[rVV10] TlBa2SbO6 (I4/m): E_f = -2.09 eV/atom
[HSE06] SnCd2S3 (Immm): E_f = -0.54 eV/atom
[SCAN] Au2GeSiS4 (Fmm2): E_f = -0.23 eV/atom
[PET-MAD-S 1.6 (machine-learned potential)] Sn3Si5 (R3m): E_f = 0.20 eV/atom
[SCAN+rVV10] AuCs2Br (R3m): E_f = -1.22 eV/atom
[MACE-MPA-0+D3(BJ) (machine-learned potential)] AgCu2ScY2O6 (C2): E_f = -2.44 eV/atom
[PBEsol] WRh (P4/nmm): E_f = -0.06 eV/atom
[LDA] Ge2BiAsTe5 (Cm) (remark: doubtful: it includes the strain energy of another functional's geometry): E_f = 0.00 eV/atom
[HSE06+D3(BJ)] Pt3Te2Se4 (Cm) (remark: doubtful: it includes the strain energy of another functional's geometry): E_f = -0.45 eV/atom
[optB88-vdW] InY (Cmcm) (remark: doubtful: it includes the strain energy of another functional's geometry): E_f = -0.48 eV/atom
[TPSS] Ga2AsBi (I-42d) (remark: doubtful: it includes the strain energy of another functional's geometry): E_f = -0.11 eV/atom
[PBEsol] Hg2Cd2SeS3 (C2): E_f = -0.41 eV/atom
[r2SCAN+SOC] Pb4Se2TeS (Cm) (remark: doubtful: it includes the strain energy of another functional's geometry): E_f = -0.57 eV/atom
[PBEsol] Hg5SeTe4 (Imm2): E_f = -0.16 eV/atom
[SevenNet-0 (machine-learned potential)] Cu3ZnMg2 (R-3m): E_f = -0.17 eV/atom
[BEEF-vdW] InPt2Zn (Pmm2): E_f = -0.41 eV/atom
[HSE06] AuKC2 (P4/mmm): E_f = 0.15 eV/atom
[r2SCAN] GaSc5N6 (Pmmm): E_f = -1.85 eV/atom
[LDA] CdMgTe2 (Pmn2_1) (remark: doubtful: it includes the strain energy of another functional's geometry): E_f = -0.58 eV/atom
[PBEsol] SnGeSi4 (Cm): E_f = 0.06 eV/atom
[r2SCAN] ZrHf3Na2N6 (Cm): E_f = -1.65 eV/atom
[RPA@r2SCAN] Ru3Mo2Ti (P4/mmm): E_f = -0.12 eV/atom
[PET-OMAD-S (machine-learned potential)] InTl3P2As2 (C2): E_f = 0.09 eV/atom
[r2SCAN] AuK3O (Pm-3m): E_f = -0.84 eV/atom
[PET-OMat-S (machine-learned potential)] Sc3Rb2KTe6 (Cm): E_f = -1.24 eV/atom
[SevenNet-l3i5 (machine-learned potential)] Al3Hg3Sb3SO2 (Cm): E_f = -0.44 eV/atom
[r2SCAN] Bi2Mg2S4BrCl (Cm): E_f = -1.18 eV/atom
[LDA] CaH2 (P4_2/mnm): E_f = -0.56 eV/atom; vs experiment: CaH2 (Pnma): formation enthalpy -186.2 kJ/mol (298 K)
[r2SCAN] ilmenite-type MnCoO3: E_f = -1.75 eV/atom
[LAK] SnCaF6 (Fm-3m): E_f = -3.41 eV/atom
[LDA] SnPdSb2 (Cmmm): E_f = -0.14 eV/atom
[PBEsol] GaZn2Pt (P6_3/mmc): E_f = -0.42 eV/atom